Simulation summary

formula & space group & system & method & remark & result \\
\hline
4H-SiC & P63mc & O on C's site, on the quasi-cubic site of C, net spin 1 μB at charge +1 and 0 μB at charge 0, in a metastable form at charge +1 & HISS & - & total mass-weighted distortion ΔQ (+1/0) 4.20 amu^½ Å; peak atomic displacement for the +1/0 charge-state pair 0.60 Å \\
interstitial O$_{2}$ molecule in amorphous In-Ga-Zn oxide (In:Ga:Zn = 1:4:1) & - & site bordering a void, geometry at charge 0: spin-triplet O$_{2}$, both O atoms without metal bonds & DD-PBE0 & a learned potential made the glass; not checked against measurements, and a related check on crystals missed; one site in one model & effective two-electron correlation energy (U_eff) -0.39 eV \\
germanium-doped zinc blende Al$_{0.75}$Sc$_{0.25}$N, 12.5% of cation sites, with vacancy compensation on 4.17% of cation sites & - & zero pressure, one Al$_{28}$Sc$_{12}$Ge$_{6}$N$_{48}$ SQS & r2SCAN+rVV10 & not checked against measurements & unit-cell parameter a 4.507 Å \\
the first transition state in the aqueous cleavage of the Si-N bond of Si(NH2)3-NHCH3 (a cluster model of SiCN) by water (helped by H3PO4) & - & 3 further explicit waters, etchant at 1 mol/L, associative path; at this point: Si-O forms & ωB97M-V/SMD//B3LYP-D4 & - & Si-N Wiberg bond order (bond to the leaving group) 0.51; IAO charge on the central Si atom 1.74 e; leaving N atom charge (IAO) -0.63 e; bond order (Wiberg) of the nascent Si–O bond 0.17 \\
amorphous form of InGaZnO$_{4}$ & - & O atom (bonded to 2 In, 1 Ga and 1 Zn; to 2 In and 1 Ga without the defect; 3.44 Å from the defect) at an O vacancy (charge 0; the missing O was bonded to 3 In and 1 Ga; nearest metals In at 1.5 Å, In at 2.1 Å, Ga at 2.5 Å, In at 2.8 Å and Ga at 3.5 Å) & HSE06 on r2SCAN geometries & such values missed their lab check; a learned potential made the glass & ¹⁷O C_Q 3.15 MHz \\
diamond cubic silicon & - & complex of a Si vacancy and a Ge substitutional ($\mathrm{V_{Si}}$–$\mathrm{Ge_{Si}}$), charge +1, spin 1/2, about Cs symmetry, nucleus: Si with 4 Si at 2.35 to 2.36 Å, 3.84 Å from the atom with the most spin, mean of 2 alike & r2SCAN on HSE06 geometries & sensitive to the k-mesh; the isotropic part lacks core polarization & Fermi-contact hyperfine coupling a for silicon-29 -29.9 MHz; silicon-29 dipolar hyperfine coupling constant (A∥ − A$_{iso}$)/2 -4.66 MHz \\
gas-phase reaction Al(CH3CH2CH2CH2)(CH3)2 → Al(CH3)2 + CH3CH2CH2CH2 & - & - & CCSD(T)//PBE0-D3(BJ) & not checked against measurements & enthalpy of reaction at 298 K 329.3 kJ mol⁻¹ \\
loss of one O atom from adsorbed MoO$_{2}$ to the Mo(321) surface, leaving MoO* and O*, at a silicon precoverage of 16.2 atoms per nm² & - & lateral cell area: 1.11 nm² & r2SCAN+rVV10//rev-vdW-DF2 & the same calculation in rev-vdW-DF2 missed its lab check on clean surfaces' barriers; the barrier may be far too high, as the path may not begin at the reactant's lowest pose; the saddle has no imaginary mode on a rigid slab & reverse activation energy relative to the separately adsorbed products 1.64 eV; coverage-induced shift of the transition-state energy from its clean-surface value, both relative to the gas phase 2.27 eV \\
clean Si(001) 2×1 & - & reaction SiH4(g) → SiH3* + H* (dissociative adsorption; SiH3 goes to the Sn atom and H to the Si atom) at the two atoms of one dimer (bare Si and bare Sn), lateral cell area of 2.36 nm² & HSE06-D3(BJ)//r2SCAN+rVV10 & not checked against measurements & pre-reaction adsorption energy, negative when bound -0.53 eV; reaction energy relative to the separated reactants -1.69 eV \\
hydroxylated α-cristobalite SiO$_{2}$(101) (single silanols, 4.9 OH/nm²) & - & band of the scissor of CH2 bonded to two C (mixed with the antisymmetric deformation of CH3 bonded to O; antisymmetric deformation of CH3 bonded to C; 2 modes per cell) at the reacting site after the step O-H* + Si(nPr)(OMe)3 → O-Si(nPr)(OMe)2* + MeOH, A$_{cell}$ = 1.6 nm² & rev-vdW-DF2 & not checked against measurements; the product may have lower forms & absolute IR intensity A per cell (E-field perpendicular to the surface) 0.8 km/mol \\
the gas-phase oxidative addition RhCl3 + SiH4 → RhH(SiH3)Cl3 & - & - & transition-state theory with Eckart tunneling on PW6B95-D3(BJ)//ωB97X-D3(BJ) & the same calculation in ωB97M-V missed its lab check on rates; a ground state's spin is unsure; overstated, as the saddle lies below the reactants; may be far slower at low pressure & log₁₀[k$_{∞}$(100 °C)/(cm³ molec⁻¹ s⁻¹)] -9.4; log₁₀[k$_{∞}$(200 °C)/(cm³ molec⁻¹ s⁻¹)] -9.5; log₁₀[k$_{∞}$(300 °C)/(cm³ molec⁻¹ s⁻¹)] -9.8; log₁₀[k$_{∞}$(400 °C)/(cm³ molec⁻¹ s⁻¹)] -10.3 \\
amorphous In-Ga-Zn oxide (In:Ga:Zn = 4:1:1) & - & O atom (bonded to 3 In at 2.08 to 2.17 Å), defect-free, quenched sample 2 & HSE06 on r2SCAN geometries & such values missed their lab check; a learned potential made the glass & ¹⁷O C_Q 3.50 MHz \\